First-principles data

Co5Se4I2 in P-3m1 by r2SCAN+rVV10 => volume 19 Å³ per atom
Pd2Au2PbSb3 in Imm2, #44 by r²SCAN => density 10.88 g/cm³, energy above competing phases 31 meV/atom, cohesive energy 3.42 eV/atom, states at Fermi level 0.42 per eV per atom
NaTl2Ag3S3 in P63/mmc by r2SCAN+rVV10 => formation energy -0.4 eV per atom
Mn2FeIrAs2 in P-4m2, #115 by r²SCAN => largest atomic moment 3.92 μB, magnetisation 0.62 T, size of the spin polarisation at Fermi level 48 %, lead of parallel spins over the best other order -126.5 meV per magnetic atom
ScPt2Al in Cmcm, #63 by PBE => volume 16 Å³ per atom
Mg2Zr in I4/mmm, #139 by r²SCAN => states at Fermi level 0.41 per eV per atom
TlCl in P63/mmc, #194 by r2SCAN+rVV10, harmonic => lowest optical phonon at Γ (negative if imaginary) by r2SCAN 30 cm⁻¹, highest phonon at Γ without the LO shift by r2SCAN 170 cm⁻¹, lowest phonon among the waves that double the cell (negative if imaginary) by r2SCAN -33 cm⁻¹, most imaginary phonon (negative, or 0 if there is none) by r2SCAN -33 cm⁻¹, top of the phonon spectrum by r2SCAN 181 cm⁻¹
Cs3Fe4S6 in P-1, #2 by r²SCAN => volume 28 Å³ per atom
Cs2AgBiI6 in I4/m, #87 by r²SCAN => volume 44 Å³ per atom
Li2SiP2 in I-42d by r²SCAN => density 1.96 g/cm³, cohesive energy 3.50 eV/atom
BaPbTi2O6 in P4mm, #99 by r²SCAN => calculated band gap 2.1 eV
Ni2ZnAl in Fm-3m by r²SCAN => volume 12 Å³ per atom
LuAgF4 in P-1, #2 by HSE06 => magnetic moment 0.0 μB per atom
Mn3FeSe5 in Cm, #8 by r²SCAN => density 4.95 g/cm³, energy above competing phases 74 meV/atom, cohesive energy 3.68 eV/atom, states at Fermi level 0.37 per eV per atom
CsPF6 in Fm-3m, #225 by r2SCAN0 => magnetic moment 0.0 μB per atom
Hg3Te2I2 in R32, #155 by an optimally tuned hybrid (PBE-based) => tuned share of exact exchange at short range 37.2 %, spread of the Wannier function that it's tuned on 6.37 Å²